First-principles data

| compound | symmetry | system | functional | result | lab value |
|---|---|---|---|---|---|
| cubic PaCsS$_{3}$ | Pm$\bar{3}$m | - | an optimally tuned hybrid (PBE-based) | tuned fraction of short-range exact exchange 25.6 %; position variance ⟨r²⟩ − ⟨r⟩² of the tuning Wannier function 2.77 Å² | - |
| orthorhombic Hf$_{2}$LaN$_{3}$ | Immm | - | GGA-PBEsol | shear elastic modulus 110 GPa; Young's modulus 279 GPa | - |
| tetragonal Re$_{4}$V$_{3}$Nb | I4/mmm | (116) slab | r²SCAN | work function 4.4 eV | - |
| trigonal Pa$_{3}$AgO$_{8}$ | P$\bar{3}$m1 | - | r²SCAN+rVV10 | volume per atom 13 A^3/atom | - |
| B-Ta$_{2}$O$_{5}$ | - | - | r²SCAN+rVV10 | theoretical density 8.87 g/cc; decomposition energy (negative if stable) -132 meV per atom; crystal binding energy relative to isolated atoms 7.55 eV atom⁻¹ | Ta2O5 (phase not stated): cohesive energy 7.16 eV per atom (atomization enthalpy at 298 K, from measured heats, thermochemical cycle); Ta2O5 (α (tetragonal)): density 8.37 g/cm³ (296 K) |
| rhombohedral RhFe$_{3}$Mg$_{2}$O$_{8}$ | R$\bar{3}$m | - | r²SCAN+U | computed E$_{gap}$ 1.4 eV | - |
| LiRuGaSn | F-43m | - | r²SCAN | theoretical density 7.99 g/cc; decomposition energy (negative if stable) 129 meV per atom; crystal binding energy relative to isolated atoms 3.72 eV atom⁻¹; DOS(E$_{F}$) 0.59 per eV per atom | - |
| triclinic Mo$_{3}$NbO$_{8}$ | P1 | - | r²SCAN+rVV10 | formation energy from the elements -2.3 eV atom⁻¹ | - |